Task: estimate the PBEsol on rescaled r2SCAN geometries result for a free-standing [2-1-10] nanowire (d = 0.75 nm) of TaN in P-6m2 (wire stoichiometry Ta6N6, 12 atoms in the 1D unit cell) (remark: not checked against measurements).
Answer: excess energy over the bulk crystal (0 K) 1.279 eV/atom and excess energy per nominal surface area (0 K) 3.59 J/m²

Task: estimate the r2SCAN+rVV10 result for the reaction N-H* + butanal → N-(butanal·H)* on β-Si3N4(0001) with 6.0 OH and 6.0 NH per nm² (1.50 nm² cell) (remark: this method missed its lab check on barriers; a lower path may exist; the slab has a lower form).
Answer: activation barrier (from the adsorbed state) 2.28 eV and transition-state energy (relative to the separated reactants) 1.50 eV

Q: What does ωB97M-V/SMD//B3LYP-D4 give for the SiGe cluster model Ge(SiH3)(OH)2-SiH3 at the first transition state of its NH3-facilitated Ge–Si hydrolysis in water (3 further explicit waters, etchant at 1 mol/L, associative path; at this point: Ge-O forms and H transfer)?
A: The Ge-Si Wiberg bond order (bond to the leaving group) is 0.94, the intrinsic atomic orbital charge on the central Ge is 0.83 e, the intrinsic atomic orbital charge on the leaving Si is 0.42 e and the Ge-O Wiberg bond order (forming bond) is 0.15.

Q: What does ωB97M-V//ωB97X-D3(BJ) give for the gas-phase ion-pair formation e⁻ + RhCp(chd) → Rh(chd)⁺ + Cp⁻ + e⁻ (chd: 1,3-cyclohexadiene) (remark: not checked against measurements)?
A: The thermochemical threshold energy at 0 K is 8.44 eV.

Task: estimate the rev-vdW-DF2 result for CH2NH2 adspecies on the Al termination of RuAl(100) (remark: this method missed its lab check).
Answer: formation energy (against CH4(g), NH3(g) and H2(g)) 0.15 eV

Task: estimate the GGA-PBEsol result for perovskite SrTiO3:La,Al (1 La_Sr + 1 Al_Ti per 4 f.u.) (lowest arrangement found, (111) film at 0% biaxial strain, space group P1, pseudocubic axes a ≤ b ≤ c, single domain at 0 K and fixed strain) (remark: the same calculation in r2SCAN+rVV10 missed its lab check; functionals disagree on how polar it is; for one orientation of the dopants; the cell is polar, so this may be a frozen ferroelectric's response; omits the quantum motion that keeps real SrTiO3 non-polar).
Answer: lowest principal static permittivity 65.3, middle principal static permittivity 105 and highest principal static permittivity 171

Q: What does ωB97M-V//r2SCAN+rVV10 give for the etch step *ZnF2 + HF(g) → *ZnF2-F + H (on 1 O) (HF splitting its H-F bond) on fluorinated ZnO(10-10) in the wurtzite structure, 11.9×10¹⁴ F/cm² (surface area of 1.34 nm² per cell) (remark: not checked against measurements; the surface is metastable, as it has a lower form)?
A: The adsorption energy before reaction (negative if bound) is -0.54 eV and the reaction energy (from the separated reactants to the product) is -0.80 eV.

Q: What does r2SCAN+rVV10 give for the C54 TiSi2(001) / one sheet of graphene / bcc Mo(110) junction (listed from the bottom up, matched at 7:28:21 surface cells, strained by up to 2.9%, each crystal's close-packed rows turned from the last one's by 7° then 4°, with a the shortest axis and c the longest, taking the sheet's zigzag rows) (remark: the same calculation in r2SCAN missed its lab check; an idealized interface; it has moments that may be an artifact)?
A: The work of adhesion (between the lower TiSi2 and the graphene) is 0.67 J/m² and the work of adhesion (between the graphene and the upper Mo) is 1.12 J/m².